Calculated properties

rhombohedral Al$_6$O$_{12}$Te (space group R$\bar{3}$) by LDA => hole mass (harmonic mean over directions) 1.112 m_e
cubic PbHfO3 (space group Pm-3m), at 4 GPa by PBE => hole mass (harmonic mean over directions) 0.479 m_e
orthorhombic HfO$_8$Si$_2$Zr (space group Amm2), under 3 GPa pressure by PBE+D3(BJ) => hole mass (harmonic mean over directions) 1.264 m_e
NaH2N (space group I-4), at 2 GPa by PBEsol (remark: doubtful) => hole mass (harmonic mean over directions) 4.401 m_e
spinel silicon nitride by LDA (remark: doubtful) => hole mass (harmonic mean over directions) 0.776 m_e
trigonal Al$_2$InP$_2$Sb (space group P3m1) by PBEsol => hole mass (harmonic mean over directions) 0.216 m_e, shear modulus (Hill average) 33.82 GPa, Young's modulus (Hill average) 86.71 GPa, elastic constant C11 117.5 GPa, elastic constant C12 42.97 GPa
PbHfO2S (space group P4/mmm), at 12 GPa by PBE (remark: doubtful) => hole mass (harmonic mean over directions) 0.184 m_e
monoclinic CdHgMg$_2$Te$_4$ (space group Cm), (001) in-plane biaxial strain of -1.5% by RPBE => hole mass (harmonic mean over directions) 0.272 m_e, energy relative to the unstrained cell 2.191 meV/atom, mean in-plane stress, positive in tension -0.650 GPa
monoclinic SSe$_7$W$_4$ (space group Pm) by LDA => hole mass (harmonic mean over directions) 0.825 m_e
monoclinic Br$_4$CuGa (space group C2/m) by LDA (remark: doubtful) => hole mass (harmonic mean over directions) 1.431 m_e
orthorhombic Hf$_3$N$_2$O$_3$ (space group Cmcm), -0.75% [100] uniaxial strain by r2SCAN => hole mass (harmonic mean over directions) 0.920 m_e, energy relative to the unstrained cell 0.590 meV/atom, uniaxial stress, positive in tension -1.813 GPa
rhombohedral AlGa$_3$O$_8$Zn$_2$ (space group R$\bar{3}$m) by PBE => hole mass (harmonic mean over directions) 2.033 m_e
cubic caesium antimonide (space group Fm$\bar{3}$m) by PBE => hole mass (harmonic mean over directions) 0.652 m_e
monoclinic Ga$_3$Mg$_2$O$_8$Sc (space group Cm) by LDA (remark: doubtful) => hole mass (harmonic mean over directions) 1.089 m_e
trigonal C$_5$Si$_3$Ti$_2$ (space group P3m1), under 4 GPa pressure by r2SCAN => hole mass (harmonic mean over directions) 1.469 m_e
Ge3SiO8 (space group C2), +2% biaxial strain in the (001) plane by r2SCAN => hole mass (harmonic mean over directions) 2.819 m_e, energy relative to the unstrained cell 1.028 meV/atom, mean in-plane stress, positive in tension 0.932 GPa
tetragonal lead(II) bromide (space group P4$_2$/mnm) by PBEsol => hole mass (harmonic mean over directions) 1.033 m_e
ZnCdGa4Se8 (space group C2) by PBEsol (remark: doubtful) => hole mass (harmonic mean over directions) 0.636 m_e
orthorhombic CdGaInO$_4$ (space group Imma), (100) in-plane biaxial strain of -1.5% by PBE => hole mass (harmonic mean over directions) 1.336 m_e, energy relative to the unstrained cell 4.796 meV/atom, mean in-plane stress, positive in tension -3.703 GPa
AgScO2 (space group I41/amd) by vdW-DF => hole mass (harmonic mean over directions) 1.449 m_e
hexagonal yttrium orthoaluminate, -0.8% [1$\bar{1}$00] uniaxial strain by PBEsol => hole mass (harmonic mean over directions) 1.163 m_e, energy relative to the unstrained cell 0.442 meV/atom, uniaxial stress, positive in tension -1.431 GPa
YScN2 (space group Cm) by LAK => hole mass (harmonic mean over directions) 0.385 m_e
MnBi2Se2Te2, sheet by PBE => hole mass (harmonic mean over directions) 0.263 m_e, largest spin moment on one atom 4.306 μB
cubic Al$_3$GaN$_4$ (space group P$\bar{4}$3m), (001) in-plane biaxial strain of +1.6% by r2SCAN => hole mass (harmonic mean over directions) 0.623 m_e
Mo2SSe3, sheet, -1.5% biaxial strain in its plane by PBEsol => hole mass (harmonic mean over directions) 0.702 m_e, energy relative to the unstrained cell 7.058 meV/atom, mean in-plane stress, positive in tension -2.405 N/m
KLaTi2O6 (space group Amm2), +3.6% shear strain between [001] and [100] by r²SCAN+rVV10 (remark: doubtful) => hole mass (harmonic mean over directions) 1.276 m_e
GeSiO4 (space group I41md), -1% uniaxial strain along [110] by PBEsol => hole mass (harmonic mean over directions) 1.253 m_e, energy relative to the unstrained cell 0.658 meV/atom, uniaxial stress, positive in tension -2.142 GPa
CaCdCl4 (space group C2/m) by LDA (remark: doubtful) => hole mass (harmonic mean over directions) 1.450 m_e
α-NaFeO2-type lithium indium selenide, constrained to the LiGdSe$_2$ lattice by revTPSS (remark: doubtful) => hole mass (harmonic mean over directions) 0.627 m_e
trigonal C$_6$Si$_5$Sn (space group P31m) by PBE+D3(BJ) => hole mass (harmonic mean over directions) 0.681 m_e
rhombohedral GeLi$_8$O$_6$ (space group R$\bar{3}$) by PBEsol (remark: doubtful) => hole mass (harmonic mean over directions) 1.380 m_e
TeMoO6 (space group P4/mbm) by GLLB-SC (remark: doubtful) => hole mass (harmonic mean over directions) 1.964 m_e